Calculated properties

the reaction NiCp(NO)* → Ni(NO)* + (Cp)* on Al/Ni-terminated NiAl(110) precovered with 12.8 Al per nm², 0.94 nm² cell | rev-vdW-DF2 (remark: the surface itself rearranges) | d(Ni–C) at the transition state for the bond being cleaved: 2.67 Å | transition-state imaginary-mode wavenumber with immobile slab atoms, sign dropped: 35 cm^-1 | net charge on the adsorbate at the saddle point (Bader partitioning): -4.33 e | zero-point vibrational energy correction to the forward reaction barrier: -0.01 eV
reaction Ni(CH2CHCH2)(Cp)* → Ni(CH2CHCH2)* + (Cp)* on Ni/Si-terminated NiSi(111) precovered with 3.5 CH3 per nm², supercell area of 1.16 nm² | rev-vdW-DF2 (remark: the barrier may be far too high, as the path may not begin at the reactant's lowest pose; the layer rearranges into a higher form than its reference, and a lower one may exist) | d(Ni–C) at the transition state for the bond being cleaved: 2.58 Å | transition-state imaginary-mode wavenumber with immobile slab atoms, sign dropped: 161 cm^-1 | net charge on the adsorbate at the saddle point (Bader partitioning): -1.52 e | zero-point vibrational energy correction to the forward reaction barrier: -0.05 eV